Calculated properties

[GGA-PBE] WMoC (P21/c): bulk modulus B = 314 GPa
[MACE-MPA-0 (machine-learned potential)] rhombohedral ordered CdS₀.₈Te₀.₂ (R3m): bulk modulus B = 45 GPa
[GGA-PBE] cubic In4 N1 P3 (P4̄3m): bulk modulus B = 69 GPa
[PET-OMAD-S (machine-learned potential)] orthorhombic As2 In3 P1 (Imm2): bulk modulus B = 56 GPa
[MACE-MPA-0 (machine-learned potential)] monoclinic La4 O1 S5 (Cm): bulk modulus B = 59 GPa
[EAM (force field)] CuAg4Al (Pm): bulk modulus B = 111 GPa
[PET-OMAD-S (machine-learned potential)] trigonal As1 P2 Sb3 Sr3 Zn6 (P31m): bulk modulus B = 54 GPa
[PET-MAD-S 1.6 (machine-learned potential)] monoclinic ordered TaAs₀.₇₅P₀.₂₅ (C2): bulk modulus B = 162 GPa
[PET-OMat-S (machine-learned potential)] ZnSnAsP (Cc): bulk modulus B = 58 GPa
[SevenNet-0 (machine-learned potential)] cubic C1 Hf4 N3 (Pm3̄m): bulk modulus B = 258 GPa
[MACE-MPA-0 (machine-learned potential)] orthorhombic Ga3 N1 P2 (Cmc2₁): bulk modulus B = 67 GPa
[GGA-PBEsol] Ag9Ga2Sn (P-3m1): bulk modulus B = 106 GPa
[PET-OMAD-S (machine-learned potential)] cubic ordered GaAs₀.₂₅P₀.₇₅ (P4̄3m): bulk modulus B = 74 GPa
[PET-OMAD-S (machine-learned potential)] orthorhombic Nb2 Zr1 (Fmmm): bulk modulus B = 116 GPa
[GGA-PBE] body-centered cubic niobium: bulk modulus B = 171 GPa; vs experiment: bulk modulus 168 GPa (bcc)
[PET-OMat-S (machine-learned potential)] monoclinic Co1 Ni1 Pt6 Si8 (Cm): bulk modulus B = 176 GPa